DFT results

TaNbPdS6 in Cm by optB88-vdW (remark: doubtful: it includes the strain energy of another functional's geometry) => mixing energy relative to Ta2PdS6 and Nb2PdS6 in the C2/m structure 0.009 meV per atom